Simulation summary

Calculations on orthorhombic GaSeCl (Pnnm, No. 58) with r2SCAN+rVV10 yield a magnetic moment of 0.00 Bohr magnetons per atom.